Calculated properties

- CaGeSi (R3m), (11-20) surface, 9.8 Å thin film: PBE+D3(BJ) ionization energy 3.26 eV
- ordered PbS0.5Se0.5 (R-3m), (11-20) surface, 8.6 Å thin film: DFT (PBE) ionization energy 4.71 eV